GGA-PBE predicts that a (0001)-cut slab of Co (about 8 Å thick, with iridium in place of the outermost cobalt) has a D(E) averaged from about 0.2 eV below to about 0.2 eV above EF of 1.098 states/eV per atom, a spin polarization around the Fermi energy of -9.05 % and a largest local spin magnetic moment μ_spin of 1.709 Bohr magnetons.
BLYP predicts that a (110)-cut slab of ZnNi (about 8 Å thick, with manganese in place of the outermost zinc) has a D(E) averaged from about 0.2 eV below to about 0.2 eV above EF of 0.598 states/eV per atom, a spin polarization around the Fermi energy of -20.86 % and a largest local spin magnetic moment μ_spin of 3.944 Bohr magnetons.
PBE+D2 predicts that tetragonal CoFeCaP2 [I-4m2] has a D(E) averaged from about 0.2 eV below to about 0.2 eV above EF of 0.525 states/eV per atom.
PW91 predicts that the (100) surface of SnSb [P4/mmm] (18.6 Å film) (remark: doubtful) has a D(E) averaged from about 0.2 eV below to about 0.2 eV above EF of 0.663 states/eV per atom.
r2SCAN+D4 gives a (001)-cut slab of Al2CuMg (film thickness ~11 Å) (remark: doubtful) a D(E) averaged from about 0.2 eV below to about 0.2 eV above EF of 0.424 states/eV per atom.
AM05 gives fluorite-type PtSn2 [Fm-3m] a D(E) averaged from about 0.2 eV below to about 0.2 eV above EF of 0.343 states/eV per atom and an average band velocity magnitude at EF of 8.903 10⁵ m/s.
GGA-PBEsol predicts that a (001)-oriented cubic WGe surface [P213] (t_film = 5.0 Å) has a D(E) averaged from about 0.2 eV below to about 0.2 eV above EF of 0.552 states/eV per atom.
GGA-PBE predicts that the (001) surface of IrTe2 [Pa-3] (9.8 Å film) has a D(E) averaged from about 0.2 eV below to about 0.2 eV above EF of 0.535 states/eV per atom.
GGA-PBEsol predicts that a (110)-oriented cubic MnV surface [Pm-3m] (t_film = 15.9 Å) (remark: doubtful) has a D(E) averaged from about 0.2 eV below to about 0.2 eV above EF of 0.689 states/eV per atom.
PW91 predicts that a (11-20)-oriented alpha-Zr surface (t_film = 9.7 Å) has a D(E) averaged from about 0.2 eV below to about 0.2 eV above EF of 1.117 states/eV per atom.
GGA-PBE gives a (0001)-cut slab of Cu (film thickness ~8 Å) a D(E) averaged from about 0.2 eV below to about 0.2 eV above EF of 0.359 states/eV per atom.
DFT-LDA predicts that a freestanding sheet of tetragonal SnCuO2 [P4mm] (thickness 1 layer) (remark: doubtful) has a D(E) averaged from about 0.2 eV below to about 0.2 eV above EF of 0.252 states/eV per atom.